Rh2Ge, slab cut parallel to the (100) plane, approx. thickness 11 Å, Ir instead of the outermost Rh / GGA-PBEsol / density of states within about 0.2 eV of the Fermi energy: 0.898 states/eV per atom